Calculated properties

anatase TiO₂ (I41/amd) doped with Ta on 3.12% of the Ti sites (9.1×10²⁰ cm⁻³), neutral dopants arranged periodically, fixed undoped r2SCAN cell, without spin-orbit interaction by LAK on r²SCAN geometries (remark: not checked against measurements) → free-electron density normalized to the dopant density (n/N_dop) 1
Si-doped Zn₂SnO₄ (P₄₁₂₂) with 3.12% of the Zn sites substituted (7.7×10²⁰ cm⁻³), neutral dopant in a periodic supercell, site coordinated by 4 O, undoped r2SCAN lattice parameters, site symmetry 2, without SOC by LAK on r²SCAN geometries (remark: not checked against measurements; another form is close in energy, and other methods may prefer it) → free-electron density normalized to the dopant density (n/N_dop) 2
I-substituted CdTe (F-43m, 3.12% I occupancy on the Te site, 4.5×10²⁰ cm⁻³), periodically repeated neutral impurity, at the pure host's r2SCAN+rVV10 lattice constants, SOC not included by TASK on r²SCAN geometries (remark: not checked against measurements) → free-electron density normalized to the dopant density (n/N_dop) 1
InGaZnO₄ (R3m) doped with tungsten to 4.9×10²⁰ atoms/cm³ (4% of the gallium sites), Ga–Zn layer-segregated crystal, periodically repeated neutral dopant, fixed undoped r2SCAN cell, 3m-symmetric site, no spin–orbit coupling by DFT (r2SCAN) (remark: not checked against measurements; another form is close in energy, and other methods may prefer it; one dopant per cell can't show mixed charge states) → free-electron density normalized to the dopant density (n/N_dop) 1